Computed values

Task: estimate the DFT-r2SCAN result for an In atom (bonded to 6 O; 3.86 Å from the defect) at interstitial H (charge -1; as H on metal; nearest metals Zn at 1.6 Å, In at 2.1 Å, Ga at 2.3 Å, Ga at 2.9 Å and Ga at 3.0 Å) in a-InGaZnO4 (cooling rate 270 K/ps) (remark: not checked against measurements; a learned potential made the glass; usually not the lowest form at this charge; without the cell's charged background, about 0.2 eV higher per unit of positive charge; with the core hole its sign may differ).
Answer: initial-state In 1s binding-energy shift (relative to its element's mean in the defect-free film) 0.24 eV and initial-state In 1s binding-energy shift (relative to the same atom without the defect) -0.19 eV

Q: What does LDA + Landauer transport give for two CsCl-type NiAl(110) electrodes joined by 12.1 N atoms per nm² (stack order bottom → top, close-packed rows ∥) (remark: the same calculation in r2SCAN missed its lab check on sharp joins of pure metals; an idealized interface; its magnetic state is unsure; a lower structure may exist)?
A: The specific resistance of one spin channel alone (spin up) is 6.10 fΩ m² and the specific resistance of one spin channel alone (spin down) is 6.10 fΩ m².

Q: What does r2SCAN+rVV10 give for single Mo atom on defective monolayer h-BN (free-standing, single B vacancy) (remark: this method missed its lab check)?
A: The binding energy (at its deepest site, against the free atom, positive if bound) is 9.26 eV, the energy relative to the free atom (at the transition state for passing through) is -7.03 eV, the energy relative to bulk Mo (at its deepest site) is -3.27 eV, the energy relative to bulk Mo (at the transition state for passing through) is -1.04 eV, the energy relative to an adatom on the pristine sheet (at its deepest site) is -9.01 eV and the energy relative to an adatom on the pristine sheet (at the transition state for passing through) is -6.78 eV.

Q: What does harmonic transition-state theory on rev-vdW-DF2 give for the reaction Zn(Me-amd)* → Zn* + Me-amd* on Cu(111) (Me-amd: N,N'-dimethylacetamidinate) (remark: this method missed its lab check on barriers; the saddle has no imaginary mode on a rigid slab)?
A: The log10 of the forward rate constant in s⁻¹ (200 °C) is 11.8, the log10 of the forward rate constant in s⁻¹ (300 °C) is 11.9, the log10 of the forward rate constant in s⁻¹ (400 °C) is 12.0 and the log10 of the backward rate constant in s⁻¹ (300 °C, per site at unit coverages) is 11.3.

Task: estimate the ωB97X-D3(BJ) result for gaseous Si(CH2tBu)F3 (name: trifluoro(neopentyl)silane).
Answer: Hirshfeld charge on the Si atom 0.57 e, Hirshfeld charge on the neopentyl ligand 0.01 e and Hirshfeld charge on each F atom -0.19 e

Q: What does PBEsol + Boltzmann transport with a constant relaxation time give for LuNi (Pnma, no. 62) (r2SCAN-optimized geometry with lattice parameters b < c < a) (remark: the same calculation in r2SCAN missed its lab check on Hall coefficients for a constant mean free path; a component's sign depends on the scattering that is assumed; so anisotropic that a polycrystal's value can lie far from the mean)?
A: The ordinary weak-field Hall coefficient at 295 K (negative if electron-like) (field along a) is 1.45 ×10⁻¹⁰ m³/C, the ordinary weak-field Hall coefficient at 295 K (negative if electron-like) (field along b) is -0.390 ×10⁻¹⁰ m³/C, the ordinary weak-field Hall coefficient at 295 K (negative if electron-like) (field along c) is 2.35 ×10⁻¹⁰ m³/C and the ordinary weak-field Hall coefficient at 295 K (negative if electron-like) (averaged over directions) is 1.14 ×10⁻¹⁰ m³/C.

Task: estimate the r2SCAN+rVV10 result for a neutral Sn atom on Si's site in Si(001)-(2×1):Cl (surface supercell of 2.36 nm²) (remark: this method missed its lab check).
Answer: segregation energy from the ninth atomic layer to the top atomic layer (negative if favourable) -0.10 eV, segregation energy from the ninth atomic layer to the second atomic layer (negative if favourable) -0.11 eV, segregation energy from the ninth atomic layer to the third atomic layer (between the dimer rows) (negative if favourable) -0.22 eV, segregation energy from the ninth atomic layer to the third atomic layer (under a dimer row) (negative if favourable) 0.04 eV, segregation energy from the ninth atomic layer to the fourth atomic layer (between the dimer rows) (negative if favourable) -0.19 eV and segregation energy from the ninth atomic layer to the fourth atomic layer (under a dimer row) (negative if favourable) 0.13 eV

Task: estimate the r2SCAN+rVV10 result for Be-doped wurtzite ZnO with Be on 50% of cation sites (single-domain, fully relaxed Zn24Be24O48 supercell, one special quasi-random structure) (remark: this method missed its lab check).
Answer: piezoelectric constant d31 -2.6 pm/V and piezoelectric constant d15 -4.4 pm/V

Task: estimate the ωB97M-V//ωB97X-D3(BJ) result for the gas-phase reaction Mo(CO)5 + Si(NH2)(OSiH3)3 → MoH(NHSi(OSiH3)3)(CO)5 (second reactant: a molecular model of an amino group on oxide; surface modeled: silicon oxynitride).
Answer: Eckart tunneling factor at the highest transition state (100 °C) 2.3, Eckart tunneling factor at the highest transition state (200 °C) 1.6, Eckart tunneling factor at the highest transition state (300 °C) 1.4 and Eckart tunneling factor at the highest transition state (400 °C) 1.3

Q: What does harmonic transition-state theory on r2SCAN+rVV10//rev-vdW-DF2 give for the reaction H2* + I* → HI* + H* on Al-terminated Al3Ta(110) (remark: the same calculation in rev-vdW-DF2 missed its lab check on barriers)?
A: The log10 of the forward rate constant in s⁻¹ (200 °C, per site at unit coverages) is -6.3, the log10 of the forward rate constant in s⁻¹ (300 °C, per site at unit coverages) is -3.4, the log10 of the forward rate constant in s⁻¹ (400 °C, per site at unit coverages) is -1.4 and the log10 of the backward rate constant in s⁻¹ (300 °C, per site at unit coverages) is 12.8.

Task: estimate the HSE06-D3(BJ)//r2SCAN+rVV10 result for the etch step (*Si)3SiF + ClF(g) → (*Si)2SiF2 + *SiCl (ClF breaking the Si-Si back bond) on Si(111) with one F on each top Si atom (cell area 1.15 nm²) (remark: not checked against measurements).
Answer: adsorption energy before reaction (negative if bound) -0.11 eV

Q: What does HSE06 (partly with r2SCAN force constants) + T-matrix and Boltzmann transport give for Mn_Al in AlN (orientation-averaged, defect charge -1, spin moment 5 μ_B, concentration 1·10²⁰ cm⁻³, neglecting scattering by free electrons and holes) (remark: the same calculation in r2SCAN missed its lab check on dopants that give free carriers; the defect's scattering is probably a little low; leaves out scattering by the defect's spin or reorientation)?
A: The lattice thermal conductivity at 300 K (free paths limited by boundaries to 20 nm) is 29.1 W/(m K), the lattice thermal conductivity at 300 K (free paths limited by boundaries to 100 nm) is 60.6 W/(m K) and the lattice thermal conductivity at 300 K (free paths limited by boundaries to 1000 nm) is 103 W/(m K).

Q: What does r2SCAN+rVV10 give for an N atom (in C7H20HfN3; bonded to H, C and Hf; accepting an H bond from O) of the adsorbed product of the step O-Hf(NEtMe)3* + MeNH2 → O-Hf(NHMe)(NEtMe)2* + HNEtMe (earlier: Hf(NEtMe)4 binds at O-H and loses NEtMe as HNEtMe) on α-cristobalite SiO2(101) with 4.9 single silanols per nm² (coverage 0.61 per nm²) (remark: the product may have lower forms)?
A: The bond length N-H is 1.02 Å, the bond length N-C is 1.47 Å, the bond length N-Hf is 2.11 Å, the hydrogen-bond length from H to its acceptor (accepted from O) is 1.65 Å and the height above the adsorbate-free surface's top heavy atom is 1.6 Å.

Task: estimate the DFT-r2SCAN result for an ordered alloy formed by replacing 1 out of every 8 Ga atoms with Mg in GaAs (F-43m, no. 216) (Ga7MgAs8 (F-43m), uncharged cell, stretched in the [111] direction with all other strains free to relax).
Answer: volume change (at 14.4% tensile strain) 9.2 %, volume change (at 15% tensile strain) 9.7 %, volume change (at 15.6% tensile strain) 10.2 %, volume change (at 16.2% tensile strain) 10.8 % and volume change (at 17.5% tensile strain) 12.0 %

Q: What does DFT-PBEsol give for P42/nmc-phase Hf0.5Zr0.5O2 (tetragonal) (ε_xx = ε_yy = -3% referred to the polar phase's (001) plane, this phase's own lowest-energy orientation, one SQS realization, Hf16Zr16O64) (remark: the same calculation in r2SCAN+rVV10 missed its lab check)?
A: The mean static permittivity (at fixed strain) is 46.7, the static permittivity normal to the film (at fixed strain, with its fourfold axis along the film's normal) is 18.4, the lowest principal static permittivity (at fixed strain) is 18.4, the middle principal static permittivity (at fixed strain) is 53.2 and the highest principal static permittivity (at fixed strain) is 68.4.

Task: estimate the transition-state theory on optB88-vdW//r2SCAN+rVV10 result for the reaction [C2H5O]* + MoCl5 → Cl* + [C2H5O]MoCl4 at a full inhibitor layer of ethanol (bound by EtOH + OH* → C2H5O* + H2O; 3.4 per nm²) on native oxide of molybdenum, modeled as amorphous MoO3 with 4.1 OH per nm² (surface cell area 1.46 nm², p = 10 Pa) (remark: not checked against measurements; from a constrained structure, not a true saddle; in the adsorbed product the ligand only bridges to the surface; one patch of a glass that a learned potential made; the products lie above the transition state; with estimated vibrations).
Answer: log10 of the reverse rate constant in s⁻¹ (400 °C) 11.3

Task: estimate the transition-state theory on PBEsol with r2SCAN+rVV10's prefactor result for a single Mo adatom on one pseudomorphic layer of Pt grown on Ru(0001) (remark: not checked against measurements; the added element's arrangement is assumed).
Answer: rate per path of hopping in the easiest direction (25 °C) 1.7e+09 s⁻¹, rate per path of hopping in the easiest direction (100 °C) 6.9e+09 s⁻¹, rate per path of hopping in the easiest direction (250 °C) 3.4e+10 s⁻¹ and rate per path of hopping in the easiest direction (400 °C) 8.4e+10 s⁻¹

Q: What does r2SCAN+rVV10 give for Y-doped wurtzite GaN with Y on 33.3% of cation sites ((0001) thin film under -3% biaxial strain, one quasirandom Ga32Y16N48 supercell) (remark: not checked against measurements)?
A: The static permittivity perpendicular to c (at fixed strain) is 11.60 and the static permittivity along c (at fixed strain) is 13.32.

Task: estimate the r2SCAN+rVV10 result for cubic (B1) AlN with 12.5% Zn on the cation sublattice and 4.17% compensating vacancies on the N sublattice (no applied stress, one SQS realization with cell contents Al42Zn6N46) (remark: the same calculation in HSE06 missed its lab check).
Answer: computed band gap (counting any defect levels) 0.99 eV

Q: What does transition-state theory on r2SCAN+rVV10 give for one Ne atom in a-ZrO2 (diffusion bottleneck of a single cell, in an Zr4O4 ring, centered 1.56 Å from the closest atom of the guest-free glass, closest contact d(Ne–O) = 2.07 Å) (remark: not checked against measurements; a learned potential made the glass; uncertain by an order of magnitude or more; a real film may be far more permeable)?
A: The log10 of the permeability in mol/(m s Pa) (that cell's, dilute gas, 25 °C) is -57.6, the log10 of the permeability in mol/(m s Pa) (that cell's, dilute gas, 200 °C) is -41.5 and the log10 of the permeability in mol/(m s Pa) (that cell's, dilute gas, 400 °C) is -33.4.

Task: estimate the LDA on r2SCAN+rVV10 geometries result for an unsupported 8-cation-layer (110) slab cleaved from ferroelectric o-Hf0.5Zr0.5O2 (Pca21) (polarization along the c axis, alternating Hf/Zr layers, coverage of 5 H2O per 37 Å² on each surface) (remark: the same calculation in r2SCAN+rVV10 missed its lab check).
Answer: surface energy (mean of both faces, relative to the crystal and free H2O at 0 K) -1.61 J/m² and energy change from the bare film (per H2O taken up, negative if favorable) -1.560 eV

Q: What does HSE06 on r2SCAN geometries give for an O atom (bonded to 4 Zn; 3.84 Å from the defect) at interstitial H (charge -1; as a hydroxyl; nearest metals Zn at 2.4 Å, Zn at 2.5 Å, Ga at 2.8 Å, Ga at 2.9 Å and Zn at 2.9 Å) in amorphous InGaZnO_x (In/Ga/Zn molar ratio 1/3/6) (remark: such values missed their lab check; a learned potential made the glass; it may ionize in a larger cell; metals trap two of the electrons, and in HSE06 such forms are almost never as stable as charge +1)?
A: The quadrupole coupling C_Q of ¹⁷O is -2.24 MHz.

Task: estimate the LC-ωPBE-D3(BJ)/SMD//B3LYP-D4 result for Si-Si bond oxidation by peracetic acid in water (Si cluster model SiH2(OH)-SiH(SiH3)2) (3 additional explicit water molecules, 1 M etchant, stepwise oxidation, alternative to the lowest pathway found) (remark: this method missed its lab check).
Answer: Gibbs energy barrier at 25 °C (largest rise from the reactants or any minimum reached first) 101.3 kJ/mol

Task: estimate the DFT-HSE06 result for As_Si in 4H-SiC (substitutional site 2a, coordination number 4 with C ligands, mean bond length at the site 1.88 Å).
Answer: distance from the As atom to its nearest neighbour, C (charge +1) 1.91 Å and displacement of the As atom from the lattice site (charge +1) 0.01 Å

Q: What does r2SCAN+rVV10//rev-vdW-DF2 give for the loss of one F atom from adsorbed IrF5 to the Ir(211) surface, leaving IrF4* and F* (remark: this method puts whole depositions too far uphill)?
A: The reaction energy (each species adsorbed separately) is -0.54 eV.

Q: What does r2SCAN+rVV10//rev-vdW-DF2 give for CH3CHO(ads) → CH3CO(ads) + H(ads) on NiSi(111) with mixed Ni/Si termination (remark: the same calculation in rev-vdW-DF2 missed its lab check)?
A: The activation barrier from the adsorbed reactant is 0.71 eV and the energy of the transition state relative to the gas-phase reactant is -1.57 eV.

Task: estimate the LAK on r2SCAN geometries result for an H atom (of a hydroxyl; nearest O at 1.010 and 1.56 Å; its O has Zn at 1.99 Å (which has 4 O), In at 2.17 Å (5 O), In at 2.59 Å (6 O)) at interstitial H (charge +1; as a hydroxyl; nearest metals Zn at 2.4 Å, In at 2.6 Å, In at 2.7 Å, Zn at 2.8 Å and Ga at 2.9 Å) in amorphous InGaZnO_x (In/Ga/Zn molar ratio 2/2/1) (remark: such values missed their lab check, which had only other elements; a learned potential made the glass).
Answer: quadrupole coupling C_Q of ²H 0.168 MHz and field-gradient asymmetry η 0.04

Q: What does B3LYP-D4/C-PCM with no outer waters give for aqueous [NbO(NO3)(OH)2(H2O)2] (distorted octahedral, singlet, ligand bound by 1 O; ligand, in any protonation state: nitrate)?
A: The bond length from Nb to the ligand's O is 2.399 Å, the bond length from Nb to oxo is 1.719 Å, the bond length from Nb to hydroxide is 1.921 Å, the shortest bond length from Nb to water is 2.222 Å and the longest bond length from Nb to water is 2.263 Å.

Q: What does transition-state theory on rev-vdW-DF2//r2SCAN+rVV10 give for the reaction [C2H3O2]* + Hf(NMe2)4 → NMe2* + [C2H3O2]Hf(NMe2)3* (Hf(NMe2)4 = tetrakis(dimethylamido)hafnium) at a full inhibitor layer of acetic acid (bound by AcOH → C2H3O2* + ½ H2; 6.8 per nm²), less one molecule per cell, on bare Co(0001) surface (surface cell area 1.47 nm², p = 10 Pa) (remark: not checked against measurements; an upper limit; from a constrained structure, not a true saddle; the final products' energy is unknown; the true top may be higher; with estimated vibrations)?
A: The log10 of the net rate per site in s⁻¹, ignoring competing reactions (150 °C) is -24.1, the log10 of the net rate per site in s⁻¹, ignoring competing reactions (250 °C) is -20.5 and the log10 of the net rate per site in s⁻¹, ignoring competing reactions (350 °C) is -18.1.

Q: What does DFT-r2SCAN give for the C_O-C_O complex in alpha-Al2O3 (R-3c, no. 167) (charge +2, C1 symmetry, local vibrational mode: the only one, mainly a stretch of C-C)?
A: The share of the mode's kinetic energy (on the other of the defect's two C) is 0.50, the share of the mode's kinetic energy (on one of the defect's two C) is 0.50 and the angle of the motion from the c axis (for the other of the defect's two C) is 36 degrees.

Task: estimate the PBE0-D3(BJ) result for gaseous Hf(NMe2)4(OMe2).
Answer: shortest Hf-N distance (centre to ligand) 2.048 Å, longest Hf-N distance (centre to ligand) 2.062 Å, Hf-O distance (centre to ligand) 2.504 Å, intrinsic atomic orbital charge on the central Hf 1.37 e and Bader charge on the central Hf 2.49 e

Q: What does r2SCAN-D4//ωB97X-D3(BJ) give for the gas-phase dissociative electron attachment e⁻ + ZrMe(OMe) → Zr(OMe)⁻ + CH3 (remark: not checked against measurements; a ground state's spin is unsure)?
A: The thermochemical threshold energy at 0 K is 2.35 eV.